DFT (PBEsol) run on VSi3C4 (P3m1, no. 156) finished: density of states N(E) averaged over approximately EF ± 0.2 eV = 0.286 states/eV per atom, spin polarisation in the vicinity of the Fermi level = -24.77 %, max. atomic spin moment ms = 0.398 μB
DFT (PBE) run on YScAl2N4 (Pmm2), -0.75% biaxial strain in the (100) plane finished: average volume per atom = 10.8 Å³/atom